Q: What does r²SCAN give for KSe8V5 (Cm)?
A: The formation energy is -1.1 eV/atom.

Task: estimate the r²SCAN result for ScHfGa3 (Cmcm).
Answer: formation energy -0.6 eV/atom

Task: estimate the r²SCAN result for AgCo4Sc (F-43m).
Answer: formation energy -0.1 eV/atom

Task: estimate the r²SCAN result for MgPdP (P-62m).
Answer: formation energy -0.7 eV/atom

Task: estimate the r²SCAN result for Hf2Ir3Si (R-3m).
Answer: formation energy -1.0 eV/atom

Q: What does r²SCAN give for AgCo4Hf (F-43m)?
A: The formation energy is -0.1 eV/atom.

Task: estimate the r²SCAN result for AgF6GaNa (P42nm).
Answer: formation energy -2.4 eV/atom

Task: estimate the r2SCAN+U result for MgMn2O4 (P21).
Answer: formation energy -2.3 eV/atom

Q: What does r²SCAN give for Ge4Ir4Sr3 (Immm)?
A: The formation energy is -0.7 eV/atom.

Q: What does r2SCAN+rVV10 give for C6H14I4N2O2Zn (P-1)?
A: The formation energy is -0.4 eV/atom.

Task: estimate the r²SCAN result for Hf3Ru4Ti (Pmmm).
Answer: formation energy -0.8 eV/atom

Task: estimate the r2SCAN+U result for CuGe2O6Zn (C2/c).
Answer: formation energy -1.6 eV/atom

Q: What does r2SCAN+U give for CrO7P2Ra (P-1)?
A: The formation energy is -2.7 eV/atom.

Task: estimate the r²SCAN result for Nb3Ti4 (I4/mmm).
Answer: formation energy 0.0 eV/atom

Q: What does r²SCAN give for LaYCo6 (R3m)?
A: The formation energy is 0.0 eV/atom.

Task: estimate the r²SCAN result for LaMg2PtSn (I4mm).
Answer: formation energy -0.8 eV/atom